DFT results

crystal & symmetry & system & method & remark & result \\
\hline
indium on the phosphorus site near the Al$_2$O$_3$/indium-terminated InP(001) interface & - & 4.7 Å into the InP from interface 2, the lower cation-terminated (001) face of InP against Al2O3, at a site bonded to 4 In & HSE06 & one site in one model; includes a wider rearrangement of the stack; not converged with the cell's size; this method missed its lab check & +3/+2 trap level above the valence band edge of amorphous Al$_2$O$_3$ 1.67 eV; separation between the amorphous Al$_2$O$_3$ conduction-band edge and the +3/+2 trap level, E$_C$ − E$_t$ 3.77 eV \\
TiAlN$_2$ & I4$_1$/amd, #141 & diffusion of interstitial Sb, ordered phase of the alloy & PBEsol on r2SCAN geometries & not checked against measurements & energy barrier for migration parallel to [100] 2.61 eV; barrier to migration parallel to the (001) plane 2.68 eV; 3D migration barrier 2.98 eV; highest saddle-point energy along the Sb diffusion path relative to bulk Sb 16.50 eV; energy cost of the true interstitial over the most stable form, where it replaces a host atom on its site 1.61 eV; activation energy for migration as a true interstitial, with no stop on a host atom's site 1.01 eV \\
Mo(110)-(2×1)-O (θ = 1/2, 3-fold hollow sites) & - & Si atom (in SiH3; bonded to 3 H, and to O of the surface) of the adsorbed product of the step SiH3(NiPr2) → SiH3* + NiPr2*, at a coverage of 0.89/nm² & PBEsol ΔSCF on r2SCAN+rVV10 geometries & not checked against measurements; the product may have lower forms & Si 2p3/2 CLS (reference: Si bonded to 3 H and N in SiH$_3$(NiPr$_2$) gas, WF of the adsorbate-free surface added) 0.05 eV \\
m-hafnium oxide & - & Hf-site In neighboring Hf-site Mg, global-minimum configuration found for each charge state & HSE06 & the pair may not be bound; not checked against measurements & lowest principal elastic dipole moment at charge -3 and E$_F$ = E$_v$ (positive sign: defect expands the lattice) 2.1 eV; elastic dipole P$_{mid}$ (intermediate eigenvalue, positive for outward expansion of the crystal), charge -3, E$_F$ = VBM 2.8 eV; maximum eigenvalue of the elastic dipole tensor P$_{ij}$ for q = -3 and E$_F$ = E$_{VBM}$ (positive = expansive) 16.4 eV \\